Calculated properties

* YScAl2N4 (No. 160), -2.4% (10-10) biaxial strain, out-of-plane dimension fixed: SevenNet-0 (machine-learned potential) energy relative to the unstrained cell 22.52 meV/atom, mean in-plane stress, positive in tension -14.29 GPa
* Hf6NiAl2 (P-62m): WC calculated band gap 0.00 eV
* AgCaYF6 (No. 143): DFT (r2SCAN) (remark: without LO-TO splitting) highest zone-center phonon frequency 418 cm⁻¹
* Na2LaBiS4 (No. 10): r2SCAN0 volume 24.5 Å³ per atom
* Sc2ZrCo3 (P4/mmm): HSEsol volume 15.9 Å³ per atom
* Cd2ZnTe3 (P3m1), +0.5% biaxial strain in the (0001) plane: rMGGAC calculated smallest direct gap 1.984 eV
* Mo2IrNi (Pmmm): DFT (r2SCAN) transverse speed of sound in a polycrystal 3.248 km/s, elastic Debye temperature 448.3 K
* TaNi2Si3 (P-4m2): DFT (LDA) lowest optical phonon at the zone centre (negative if imaginary) 148.0 cm⁻¹